Compound & Case & Method & Remark & Result \\
\hline
interstitial-type O defect near the boundary of non-crystalline HfO2 on non-crystalline In3GaZn2O8 & 1.8 Å into the amorphous In3GaZn2O8 from interface 1, bonded to 1 Hf + 1 In + 1 O at charge +2, bonded to 2 Hf + 1 Zn at charge -2, Fermi level at the VBM of amorphous In3GaZn2O8, against O2 molecules & HISS & one site in one model; not checked against measurements & defect formation energy in charge state 0 0.64 eV \\
BH(ads) on Ir(211) & - & r2SCAN+rVV10//rev-vdW-DF2 & the same calculation in rev-vdW-DF2 missed its lab check & formation energy w.r.t. BH3(g) + H2(g) -2.78 eV \\
a Si vacancy near the interface of SiO2 on Si(110) & 2.9 Å into the Si from interface 1, at a site bonded to 4 Si, Fermi level at the VBM of Si, against Si & HISS & one site in one model; not checked against measurements & defect formation energy in charge state 0 4.18 eV; defect formation energy in charge state -1 5.13 eV \\
one added water molecule (whole or as two hydroxyls) in amorphous In-Ga-Zn oxide (In:Ga:Zn = 5:1:3) & at a site beside a void where it rests at charge 0 as two hydroxyls, with O bonded to Zn at 2.06 Å, In at 2.23 Å, In at 2.24 Å, and O bonded to Zn at 2.08 Å, In at 2.15 Å, In at 2.51 Å, Fermi level at the conduction band minimum, against water vapour & HSE06 hybrid DFT & a learned potential made the glass; not checked against measurements, and a related check on crystals missed; without dispersion; one site in one model & formation energy in charge state 0 -0.76 eV \\
SiHF adsorbed on NiSi(111) exposing both Ni and Si atoms & - & rev-vdW-DF2 & this method missed its lab check & formation energy taking HF(g), SiH4(g) and H2(g) as reference states -1.90 eV \\
Si2/RhSi(011) (MnP-type, Si-terminated, axes b < a < c) & - & r2SCAN+rVV10//rev-vdW-DF2 & the same calculation in rev-vdW-DF2 missed its lab check & formation energy w.r.t. SiH4(g) + H2(g) -0.42 eV \\
NH2 adsorbed on Mo(110) precovered with 5.3 Cl per nm² & 1.12 nm² cell & rev-vdW-DF2 & this method missed its lab check on clean surfaces & formation energy w.r.t. NH3(g) + H2(g) -0.92 eV; adsorption energy penalty vs. the clean surface (positive = weaker binding) 0.32 eV \\
(O2)_i in a-InZnO (In:Zn = 1:2) & adjacent to a void, where the 0 charge state is a spin-triplet O2 molecule with one O coordinated to In at 2.62 Å and the other to no cation, EF at the conduction band edge, with respect to gaseous O2 & DD-PBE0 & a learned potential made the glass; not checked against measurements, and a related check on crystals missed; without dispersion; one site in one model & formation energy in charge state 0 0.83 eV; formation energy in charge state -1 -0.14 eV; formation energy in charge state -2 -0.81 eV \\
Ir(Me-amd)(CO) adsorbed on Al/Ir-terminated IrAl(110) & Me-amd: N,N'-dimethylacetamidinate & rev-vdW-DF2 & this method missed its lab check & formation energy relative to Ir(s), CH4(g), NH3(g), H2O(g) and H2(g) 4.70 eV \\
SiOC(CH3)(CHC(CH3)(O)) on the Co/Si termination of CoSi(100) & - & r2SCAN+rVV10//rev-vdW-DF2 & the same calculation in rev-vdW-DF2 missed its lab check; some starts fell apart, so it may be short-lived; the slab's lower magnetic state isn't used & formation energy with CH4(g), H2O(g), SiH4(g) and H2(g) as reference species 3.72 eV \\
SiCl2N(C(CH3)(NCH(CH3)2))(CH(CH3)2)/NiSi2(111) (Si-terminated) & - & RPBE//rev-vdW-DF2 & the same calculation in rev-vdW-DF2 missed its lab check & ΔEf (references: CH4(g), NH3(g), SiH4(g), HCl(g), H2(g)) 7.60 eV \\
F_O in amorphous In-Zn oxide (In:Zn = 5:1) & at an O site with original bond lengths of 1.86 and 1.98 Å (Zn–O) and 2.04 Å (In–O), EF at the CBM, relative to ½F2 and ½O2 & HSE06 hybrid DFT & a learned potential made the glass; not checked against measurements; one site in one model & formation energy in charge state +1 -1.73 eV \\
holes self-trapped as a peroxide in the +2 charge state in amorphous indium gallium oxide (In:Ga atomic ratio 1:1) & in the few-Å vicinity of a VBM O atom, initially threefold coordinated (Ga 1.88 Å, In 2.06 Å, In 2.08 Å), electron chemical potential at the CBM, w.r.t. the pristine film & r2SCAN meta-GGA & a learned potential made the glass; not checked against measurements, and a related check on crystals missed; one site in one model; the holes would rather be in the valence band & formation energy in charge state +2 3.00 eV \\
interstitial H near SiO2 on Si-strained Si0.75Ge0.25(001) & 0.9 Å into the Si0.75Ge0.25 from interface 2, bonded to 2 Si at charge +1, bonded to 1 Si at charge -1, Fermi level at the VBM of Si0.75Ge0.25, against H2 molecules & HISS & one site in one model; not checked against measurements & defect formation energy in charge state +1 0.58 eV; defect formation energy in charge state 0 1.56 eV; defect formation energy in charge state -1 2.23 eV \\
SiH(CH3)2(ads) on Ni(111) & - & optB88-vdW//rev-vdW-DF2 & the same calculation in rev-vdW-DF2 missed its lab check & formation energy taking CH4(g), SiH4(g) and H2(g) as reference states -1.01 eV \\
COOH adsorbed on Si-terminated PtSi(011) (axes b < a < c) & - & RPBE//rev-vdW-DF2 & the same calculation in rev-vdW-DF2 missed its lab check & formation energy taking H2O(g), CH4(g) and H2(g) as reference states 1.92 eV \\